Calculated properties

r2SCAN ΔSCF on r2SCAN+rVV10 geometries run on structurally distorted (100)-oriented cubic TaN with a bare surface, surface Ta atom (bonded to 5 N, and to O of the adsorbate; level with the adsorbate-free surface's top heavy atom; one of 2 alike) beside reacted O2 (split into 2 × O (on Ta)), surface concentration Γ = 0.65 nm⁻² (remark: its lab check passed, but had no case like this; the thin slab distorts; the surface is metastable, as it has a lower form; the slab is probably too thin, so it may be 0.4 eV off; other products may be lower) finished: Ta 4f7/2 binding energy shift relative to the substrate peak = 0.51 eV, initial-state Ta 4f7/2 chemical shift referenced to the substrate signal = -0.04 eV, core-hole screening contribution to the Ta 4f7/2 BE shift relative to the substrate signal = 0.55 eV
RPBE ΔSCF on r2SCAN+rVV10 geometries run on bare Ru(0001), Ta atom (in C8H24N4Ta; bonded to 4 N, and to Ru of the surface) of reacted Ta(NMe2)5 (split into C8H24N4Ta (on Ru) and C2H6N (on Ru)), coverage 0.99 per nm² (remark: not checked against measurements; other products may be lower; less sure for a transition metal in a compound) finished: core-level Ta 4f7/2 binding-energy shift (relative to Ta bonded to 5 N in gaseous Ta(NMe2)5, after adding the adsorbate-free surface's work function) = -0.39 eV